With HSE06 with spin-orbit coupling, we obtain for the zirconium telluride ZrTe₄ [P4/mcc] a bandgap calculated using HSE06 with SOC of 0.00 eV and a HSE06 topological band gap of 0.00 eV.

Calculations on CoBe [Pm-3m] with r²SCAN yield a density of 6.63 g/cm³, a ΔE vs. competing phases of 6 meV per atom, a cohesive energy Ec of 4.42 eV atom⁻¹ and a DOS at the Fermi level of 0.85 per eV per atom. When it is measured, the density is 6.307 g/cm³ (X-ray density).

With HSE, we obtain for the magnesium vanadium oxide MgV₄O₁₀ [P1̄] (remark: the magnetic order is undecided) a net magnetization of 0.13 Bohr magnetons per atom.

Calculations on chalcopyrite BeGeP₂ with a thermal average over PBEsol's bands (fitted to HSE06's, with spin-orbit coupling) yield a conductivity effective mass of holes from the HSE06 band structure of 0.432 m₀.

Calculations on YSiH [Cmcm] with r²SCAN yield a net magnetization of 0.00 Bohr magnetons per atom.

With r²SCAN, we obtain for A15 Ti₃Ir a mean interband contribution to Im ε between 800 and 2500 nm of 51.2, a volume-normalized absorption cross-section of a small spherical particle in water, averaged over λ = 700–1350 nm of 4.0 μm² per μm³ and a volume-normalized absorption cross-section of a small spherical particle in water, averaged over λ = 400–700 nm of 15.2 μm² per μm³.

With Meep, on r2SCAN, we obtain for BaIrIn₆ intermetallic [P4/mmm] an ER of the wire-grid polarizer (WGP) at 193 nm of 9.3 dB and a 193 nm transmittance as a wire-grid polarizer of 26 %.

With the bands' velocities (r2SCAN, with PBEsol's spin-orbit correction), we obtain for ordered Hf₀.₂₅Ti₀.₇₅N [Cmmm] a plasma frequency (r2SCAN, with any SOC correction) of 6.94 eV.